Simulation summary

With PBEsol on r²SCAN+rVV10 geometries, we obtain for a free-standing (010) film of 6 cation layers cut from polar orthorhombic (Pca21) HfO2 (polar axis c, 2×1 cell, bare, doped with 2 N for O and 1 O vacancy per 53 Å² cell, dopants in the second cation layer at the face with the higher vacuum level before doping) (remark: the same calculation in r2SCAN+rVV10 missed its lab check; the doped film is only metastable with the dopants in the middle; includes a rearrangement of a face with the dopants in the middle) a ΔE_seg referenced to the centre of the slab (negative favours segregation) of -0.083 eV per N. Calculations on the first transition state in the aqueous cleavage of the Si-O bond of Si(CH3)(OH)2-OSiH3 (a cluster model of a low-k organosilicate) by acetic acid (3 further explicit waters, etchant at 1 mol/L, associative path; at this point: Si-O forms and H transfer) with ωB97M-V/SMD//B3LYP-D4 yield a Si-O Wiberg bond order (bond to the leaving group) of 0.42, a charge of the central Si in Knizia's intrinsic atomic orbital scheme of 1.77 e, an IAO partial charge of the leaving oxygen atom of -0.90 e and a Wiberg index for the partially formed Si-O bond of 0.43. Calculations on a Zn atom (bonded to 4 O; 3.69 Å from the defect) at interstitial H (charge -1; as H on metal; nearest metals In at 1.9 Å, In at 2.2 Å, Ga at 2.9 Å, Zn at 2.9 Å and In at 3.1 Å) in amorphous In-Ga-Zn-O (In:Ga:Zn = 10:1:1) with HSE06 on r²SCAN geometries (remark: such values missed their lab check; a learned potential made the glass; usually not the lowest form at this charge) yield a ⁶⁷Zn quadrupole coupling C_Q (eQV_zz/h) of 18.0 MHz. With r²SCAN on r²SCAN+rVV10 geometries, we obtain for a free-standing ZrO2 slab (parent phase: polar orthorhombic Pca21, orientation: (001), cation layers: 2) (polar axis [001], H2O-covered surfaces (2 H2O/27 Å² each)) (remark: the same calculation in r2SCAN+rVV10 missed its lab check; includes the effect of the field from its faces' net charge; it may have no barrier to the lower form; rough, as the bare film leaves this phase; only metastable) a binding energy per adsorbed H2O relative to the pristine film (negative for favorable binding) of -1.194 eV. Calculations on a Ga atom (bonded to 4 O; 3.10 Å from the defect) at an O vacancy holding one H (charge -1; as H on metal; the missing O was bonded to 2 In, 1 Ga and 1 Zn; nearest metals In at 1.7 Å, Ga at 2.0 Å, In at 2.4 Å, Zn at 2.7 Å and Zn at 3.4 Å) in low-density amorphous InGaZnO4 (4.75 g/cm³) with DFT (r2SCAN) (remark: not checked against measurements; a learned potential made the glass; it may ionize in a larger cell; metals trap two of the electrons, and in HSE06 such forms are almost never as stable as charge +1; without the cell's charged background, about 0.2 eV higher per unit of positive charge; with the core hole its sign may differ) yield an initial-state ΔBE(Ga 1s) vs. the Ga mean in the defect-free film of -0.24 eV and a ΔE_B(Ga 1s, initial state) with respect to the same site in the defect-free cell of 0.15 eV. With PBE0-D3(BJ) on r²SCAN+rVV10 geometries, we obtain for the reaction Si-O + NH3 → Si-NH2 + H-O of one molecule with one Si-O bond in amorphous ZrSiO4 (at one 1.64 Å bond picked as typical, with the attacked Si bonded to 4 O, and the leaving O to 1 Si and 2 Zr at angles of 113° and 132° to the bond) (remark: not checked against measurements; a learned potential made the glass; other bonds change too; the search is unsure in glasses with a metal) a reactant complex energy with respect to the isolated molecule and the empty glass of -1.23 eV. With PBEsol at r²SCAN's lattice, we obtain for a defect pair of a Mg-for-Si substitution and an As-for-Si substitution (Mg_Si–As_Si) in 4H-SiC (4H polytype, charge -1, C1 symmetry, local vibrational mode: the 2nd highest of 5, mostly of atoms other than the defect's Mg, in a phonon gap) (remark: its lab check passed, but had no case like this; the structure may be metastable in r2SCAN) a harmonic wavenumber of 693 cm⁻¹. Calculations on an O atom (neighbours Ga at 1.83 Å (which has 4 O), Ga at 1.87 Å (5 O), Ga at 1.88 Å (4 O)) in amorphous oxide of Ga and Zn in the atomic ratio 5:1 (defect-free, melt-quenched sample 4, broadened by 1 eV, energy scale aligned to the experimental peak of ZnO) with r²SCAN with half a core hole (remark: not checked against measurements; a learned potential made the glass) yield a cross-section at the top of the only O K-edge NEXAFS peak of 1.61 Mb.